First-principles data

Tl$_{3}$ScSb$_{2}$Te$_{6}$ in No. 12, 121Sb nuclear gamma resonance (NGR) spectrum by r2SCAN+rVV10 => δ$_{IS}$ (Sb, rel. to InSb) -6.56 mm/s, eQV_zz(Sb) 0.86 mm/s, antimony electric field gradient (V$_{zz}$) -1.96 ×10²¹ V/m², EFG asymmetry (Sb) 0.05
YNiAl$_{4}$Ge$_{2}$ in No. 166 by DFT-r2SCAN => shear modulus 66.1 GPa, Young's modulus of elasticity 161 GPa, Poisson ratio (ν) 0.22, D$_{calc}$ 4.51 g/cm^3, B 94.5 GPa, universal elastic anisotropy index 0.16
NbCrB3 in Cmcm by DFT-r2SCAN => volume per atom 9.1 Å³/atom
Ag$_{3}$FeO$_{4}$ in No. 121 by r2SCAN+U => d ln M/d ln V 0.40, B 102 GPa
BaTiGe$_{2}$O$_{7}$ in No. 5 by r2SCAN shifted to the HSE06 gap => energy at which direct absorption first reaches 1 per micrometre 4.72 eV, calculated blueshift of the absorption onset from the bandgap 0.17 eV, energy at which direct absorption first reaches 10 per micrometre 5.14 eV, direct absorption coefficient at 589 nm 0.00 per μm, ideal solar cell efficiency η (thickness L = 0.5 μm, direct absorption) 0.0 %
Y$_{3}$Pd$_{3}$Cu in No. 44 by DFT-r2SCAN (remark: metallic, and in good metals electrons carry most of the heat) => bulk-to-shear modulus ratio 3.40, longitudinal sound velocity v$_{L}$ 4.19 km s⁻¹, transverse wave speed c$_{T}$ 1.92 km s⁻¹, average speed of sound 2.17 km s⁻¹, Θ$_{D}$ 233 K, amorphous limit of the lattice thermal conductivity 0.58 W m-1 K-1
Y4RuBi in C2/c by DFT-r2SCAN => formation enthalpy -0.54 eV per atom
ScPdCu$_{4}$ in No. 216 by DFT-r2SCAN => formation enthalpy -0.35 eV per atom